First-principles data

crystal	space group	system	method	remark	result
zinc-blende ZnSe	F-43m	Sb substitutional on Se (SbSe), dopant-favourable growth limit, (Δμ_Sb, Δμ_Se) = (-0.15, -1.7) eV with respect to the elements	r2SCAN with HSE06 band edges + a polaron self-interaction correction	not checked against measurements	defect formation energy at the valence band maximum (q = 0) 1.20 eV
3C-SiC	F-43m	Gd on C's site, with the pure elements as reservoirs	HSE06	a lower state may be missing; the guest's 4f shell is frozen; not checked against measurements	defect formation energy at the valence band maximum (q = +1) 8.73 eV; defect formation energy at the valence band maximum (q = 0) 10.55 eV
cubic yttrium(III) oxide	-	Zn interstitial (Zn(i)), best-case growth conditions for incorporation, μ_Zn = 0 eV with the elemental standard state as zero	r2SCAN with HSE06 band edges	a lower state may be missing; not checked against measurements	defect formation energy at the valence band maximum (q = +2) -3.85 eV; defect formation energy at the valence band maximum (q = +1) 0.64 eV; defect formation energy at the valence band maximum (q = 0) 4.56 eV; defect formation energy at the valence band maximum (q = -1) 9.48 eV; energy of defect formation with the Fermi level at the gap centre 1.80 eV
zincite (zinc(II) oxide)	-	Si interstitial (Si(i)), best-case growth conditions for incorporation, μ_Si = -2.73 eV with the elemental standard state as zero	r2SCAN with HSE06 band edges	a lower state may be missing; an unsure finite-size correction; not checked against measurements	defect formation energy at the valence band maximum (q = +4) -4.00 eV; energy of defect formation with the Fermi level at the gap centre 1.08 eV
monoclinic ZrO2	P21/c	interstitial Cl, in the growth that favours it most, with chemical potentials relative to the elements of -1.2 eV for Cl	r2SCAN with HSE06 band edges	a lower state may be missing; an unsure finite-size correction; not checked against measurements	defect formation energy at the valence band maximum (q = +3) 0.90 eV
GeSi3	P-4m2	Cr on Si's site, an ordered alloy, on the 2g site with 2 Si + 2 Ge neighbours at a mean 2.38 Å, in the growth that favours it most, with chemical potentials relative to the elements of -0.79 eV for Cr and 0 eV for Si	r2SCAN with HSE06 band edges	the defect may not keep this charge in a larger cell; not checked against measurements	defect formation energy at the valence band maximum (q = -2) 5.16 eV
hafnium orthosilicate	I4_1/amd	Mo interstitial (Mo(i)), best-case growth conditions for incorporation, μ_Mo = 0 eV with the elemental standard state as zero	r2SCAN with HSE06 band edges	a lower state may be missing; an unsure finite-size correction; not checked against measurements	defect formation energy at the valence band maximum (q = +6) -9.15 eV; defect formation energy at the valence band maximum (q = +5) -8.33 eV; defect formation energy at the valence band maximum (q = +4) -5.81 eV; defect formation energy at the valence band maximum (q = +3) -4.22 eV
alpha-Si3N4	P31c	Y on Si's site, on the 6c site with 4 N neighbours at a mean 1.74 Å, in the growth that favours it most, with chemical potentials relative to the elements of -3.22 eV for Y and -1.6 eV for Si	r2SCAN with HSE06 band edges	not converged with the cell's size; an unsure finite-size correction; not checked against measurements	defect formation energy at the valence band maximum (q = +3) 3.72 eV